Simulation summary

wurtzite GaN (P6_3mc), complex of phosphorus on the nitrogen site and manganese on the gallium site, charge q = 0, electron spin 2, symmetry ≈ C_3v / DD-PBE0 on HSE06 geometries / sum of Ga atomic spin populations 0.10 electrons / sum of Mn atomic spin populations 3.84 electrons / sum of N atomic spin populations 0.21 electrons / sum of P atomic spin populations -0.16 electrons